Q: What does SevenNet-l3i5 (machine-learned potential) give for Sn2Pb3Si3 (space group P3m1)?
A: The C44 is 9.38 GPa, the νH is 0.367, the polycrystalline longitudinal sound velocity is 3.099 km/s, the speed of sound (shear waves, polycrystal) is 1.419 km/s and the Debye temperature from elastic wave velocities is 148.6 K.